At the r²SCAN+D4 level, GaYTe2 (space group P-3m1) shows a ΔH_f of -1.02 eV atom⁻¹.
At the PBE level, UAgRbSe3 (space group Cmcm) shows a ΔH_f of -1.03 eV atom⁻¹.